[one-shot HSE06 on r2SCAN+rVV10 orbitals and geometries] freestanding ZrO2 membrane with (101) faces and 6 cation layers, derived from the tetragonal P42/nmc polymorph, indexed on a 3.6 × 3.6 × 5.2 Å cell, bare, doped with 1 N for O and 1 F for O per 45 Å² cell, dopants in the outermost cation layer (remark: not checked against measurements): N dopant solution energy vs. HF and NH3 taken in and H2O expelled = 0.814 eV per N
[LDA on r2SCAN+rVV10 geometries] free-standing Hf0.5Zr0.5O2 slab (parent phase: antipolar orthorhombic Pbca, orientation: (001), cation layers: 6), indexed on a 10.0 × 5.2 × 5.1 Å cell, Hf and Zr in alternate planes, bare, doped with 2 N for O and 1 O vacancy per 53 Å² cell, dopants in the outermost cation layer (remark: not checked against measurements; includes a lasting rearrangement of the host): solution energy with NH3 consumed and H2O released = 2.447 eV per N, dopant-induced shift in the vacuum-level step ΔE_vac (dopant side minus far side) = 0.28 eV
[LDA on r2SCAN+rVV10 geometries] isolated slab with 6 metal-atom layers built from bulk ferroelectric Pca21 HfO2 in the (001) orientation, polar axis c, 1×2 cell, with 2 × (OH⁻ added on the positive face and H⁺ added on the negative face), doped with 2 N for O and 1 O vacancy per 52 Å² cell, dopants in the outermost cation layer at the polarization's negative face (remark: not checked against measurements): solution energy with NH3 consumed and H2O released = 1.969 eV per N